[transition-state theory on rev-vdW-DF2//r2SCAN+rVV10] (0001) face of ruthenium with atomic oxygen adsorbed in one of every four hcp hollows (2×2 periodicity), reaction HfCl4 → HfCl3* + Cl* at a full inhibitor layer of (dimethylamino)trimethylsilane (bound by SiMe3(NMe2) → SiC3H9* + C2H6N*; 1.1 per nm²), in-plane cell area 1.76 nm², pressure of the gas 10 Pa (remark: not checked against measurements; the product can fall back, so it assumes a further step that takes 1 s; with estimated vibrations): base-10 logarithm of the per-site net rate in s⁻¹ at 150 °C, assuming no competing reactions = -2.8, base-10 logarithm of the per-site net rate in s⁻¹ at 250 °C, assuming no competing reactions = -2.2, base-10 logarithm of the per-site net rate in s⁻¹ at 350 °C, assuming no competing reactions = -1.9
[r2SCAN+rVV10] NH-terminated TiN(111) (a full NH monolayer on the sites of the next N layer), reaction N-H* + Hf(OtBu)4 → N-Hf(OtBu)3* + tBuOH (Hf(OtBu)4 = tetrakis(tert-butoxo)hafnium), 1.47 nm² surface unit cell (remark: the saddle covers only part of the step): dTS(H–O) of the bond formed in the reaction = 2.03 Å, dTS(Hf–N) of the bond formed in the reaction = 3.07 Å, N–H separation at the saddle point for the bond that breaks = 1.02 Å, Hf–O separation at the saddle point for the bond that breaks = 2.02 Å, lower bound on the imaginary frequency of the transition state = 46 cm⁻¹, zero-point energy difference between the transition state and the separated reactants = 0.08 eV
[r2SCAN+rVV10] clean (111) surface of copper, reaction Ru(EtCp)(dmpd) → C14H19Ru* + H* (by C-H scission; Ru(EtCp)(dmpd) = (2,4-dimethylpentadienyl)(ethylcyclopentadienyl)ruthenium) at a full inhibitor layer of 3-hexyne (bound by hexyne → C6H9* + ½ H2; 2.7 per nm²), less one molecule per cell,, 1.48 nm² surface unit cell (remark: an unconfirmed saddle; the inhibitors move aside, over an unknown barrier): reacting C···H separation at the transition state = 1.65 Å, reacting H···Cu separation at the transition state = 1.59 Å, reacting C···Cu separation at the transition state = 2.10 Å
[r2SCAN+rVV10] clean (110) surface of tungsten, reaction Mo(cht)(CO)3 → C10H7MoO3* + H* (by C-H scission; Mo(cht)(CO)3 = tricarbonyl(cycloheptatriene)molybdenum) at a full inhibitor layer of pyridine (bound by pyridine → C5H4N* + ½ H2; 4.7 per nm²), 1.48 nm² surface unit cell (remark: not checked against measurements; a product has no bond to the surface, and might desorb; the inhibitors move aside, over an unknown barrier; the reference layer relaxed to a lower form): reaction energy from the separated reactants to the adsorbed products = -0.13 eV
[transition-state theory on HSE06-D3(BJ)//r2SCAN+rVV10] amorphous SiO₂ with 4.1×10¹⁴ OH/cm², MoCl5 adsorbed on a full inhibitor layer of octylphosphonic acid (bound by OctPO3H2 + OH* → PC8H18O3* + H2O; 4.1 per nm²), 1.45 nm² surface unit cell (remark: not checked against measurements; one patch of a glass that a learned potential made; the slab has a lower form; with estimated vibrations): lg(k_des/s⁻¹), molecular desorption, T = 250 °C = 11.7, lg(k_des/s⁻¹), molecular desorption, T = 400 °C = 12.8
[transition-state theory on r2SCAN+rVV10] amorphous HfO2 with 6.7 OH per nm², reaction [C6H6N]* + HfCpCl3 → Cl* + [C6H6N]Hf(C5H5)Cl2 (HfCpCl3 = trichloro(cyclopentadienyl)hafnium) at a full inhibitor layer of aniline (bound by aniline + OH* → C6H6N* + H2O; 4.2 per nm²), 1.19 nm² cell, gas at 10 Pa (remark: not checked against measurements; one patch of a glass that a learned potential made; with estimated vibrations): Arrhenius activation energy of the reaction from the adsorbed state at 250 °C = 1.35 eV, log₁₀ of the Arrhenius prefactor for the surface reaction starting from the adsorbed state, in s⁻¹, at 250 °C = 11.1, log k (base 10, k in s⁻¹) for the surface reaction from the adsorbed state at 250 °C = -1.9, base-10 logarithm of the reverse rate coefficient in s⁻¹ at 250 °C = -1.9, Ea,des of the gaseous product at 250 °C (Arrhenius) = 0.78 eV, log10(A_des / s⁻¹) for the gaseous product at 250 °C = 20.1
[r2SCAN+rVV10] β-Si₃N₄(0001) functionalized with Si-H (6.0 nm⁻²) and NH (6.0 nm⁻²), MoF6 adsorbed, 1.50 nm² surface unit cell (remark: not checked against measurements; includes a rearrangement of the surface; the adsorbed molecule has a nearly broken bond): E_ads of the molecule (negative = bound) = -1.89 eV
[rev-vdW-DF2//r2SCAN+rVV10] Cl-passivated Si(100)-2×1 with each dimer atom bonded to one Cl, tetrakis(ethylmethylamido)hafnium adsorbed, 1.18 nm² surface unit cell (remark: not checked against measurements; an electron probably moves on adsorption; crowded by its periodic images): E_ads of the molecule (negative = bound) = -0.70 eV
[transition-state theory on rev-vdW-DF2//r2SCAN+rVV10] O-precovered Mo(110) (θ = 0.5 ML, threefold hollows, 2×1 structure), tetrakis(dimethylamido)hafnium adsorbed on a full inhibitor layer of (dimethylamino)trimethylsilane (bound by SiMe3(NMe2) → SiC3H9* + C2H6N*; 1.1 per nm²), 1.82 nm² surface unit cell (remark: not checked against measurements; it binds more strongly between the inhibitors; rates may be too high at low temperature; with estimated vibrations): lg(k_des/s⁻¹), molecular desorption, T = 150 °C = 11.7
[transition-state theory on r2SCAN+rVV10] Si₀.₅Ge₀.₅(100) terminated with OH on the Si atom and H on the Ge atom of every dimer, on alternate sides of the row, reaction O-H* + MoO2Cl2 → O-MoO2Cl* + HCl at a full inhibitor layer of (dimethylamino)trimethylsilane (bound by SiMe3(NMe2) + H* → SiC3H9* + C2H7N; 3.3 per nm²), less one molecule per cell,, in-plane cell area 1.22 nm², pressure of the gas 10 Pa (remark: not checked against measurements; one random arrangement of the alloy; with estimated vibrations): base-10 logarithm of the per-site net rate in s⁻¹ at 250 °C, assuming no competing reactions = 0.6, base-10 logarithm of the per-site net rate in s⁻¹ at 400 °C, assuming no competing reactions = 0.2, base-10 logarithm of the per-site net rate in s⁻¹ at 550 °C, assuming no competing reactions = 0.1
[r2SCAN+rVV10] bare cubic-phase TaN(100) with a distortion, reaction MoO2Cl2 → MoO2Cl* + Cl* at a full inhibitor layer of bis(dimethylamino)dimethylsilane (bound by SiMe2(NMe2)2 → SiC4H12N* + C2H6N*; 1.3 per nm²), less one molecule per cell,, 1.54 nm² surface unit cell (remark: not checked against measurements; its electronic state is in doubt; the ideal slab's distortion is peculiar to this cell): transition-state energy referenced to the reactants at infinite separation = -6.36 eV, inhibitor-induced shift in transition-state energy (inhibited minus uninhibited surface, each at its best site) = -0.44 eV